First-principles data

compound, space group, functional, result, experimental value
NaCl-type ytterbium phosphide, -, revTPSS, spin moment of Yb 0.29 μB, ordered moment = 0.79 μB (for Yb)
BaYb2CuO5, Pnma, HSE06, spin moment of Yb 0.98 μB; spin moment of Cu 0.71 μB, -
YbNaP₂S₆, No. 2, RPBE, spin moment of Yb 0.50 μB, -